First-principles data

| crystal | system | functional | remark | wire-grid PER at 193 nm [dB] | wire grid polarizer transmission (193 nm) [%] | Re(ñ) of the film at 193 nm | thin-film extinction coefficient (k) at λ = 193 nm |
|---|---|---|---|---|---|---|---|
| chalcopyrite-type zinc germanium diphosphide | gap: HSE06, wavelength: 193, period: 100, width: 30, height: 150 | an index that was given by hand | with an index that was given by hand | 27.4 | 43 | 2.83 | 3.53 |